SiO2 on GaN(1-100), Ga atom (bonded to 3 N at 1.87 to 1.89 Å; 0.0 Å from the defect's centre; 1.0 Å into the GaN from the interface) at a Ga dangling bond (backed by three N) (charge +1; 1.0 Å into the GaN from the interface) in a stack by HSE (remark: one small model of the interface) → net charge on Ga from ground-state IAO population analysis 0.97 e